{"compound": "bare (0001) surface of α-Al2O3", "system": "surface Al atom (bonded to 3 O, and to F of the adsorbate; 0.3 Å above the adsorbate-free surface's top heavy atom; one of 3 alike) beside intact adsorbed TiF4, coverage 0.73 per nm²", "method": "r2SCAN ΔSCF on r2SCAN+rVV10 geometries", "remark": "its lab check passed, but had no case like this; partly dissociated, with a bond stretched by over 18%", "aluminum 2p3/2 core-electron binding energy shift (ΔCEBE) from the same level in the substrate [eV]": 0.45, "initial-state contribution to the substrate-referenced aluminum 2p3/2 binding-energy shift [eV]": -0.03, "relaxation contribution to the Al 2p3/2 chemical shift with respect to the substrate peak [eV]": 0.48}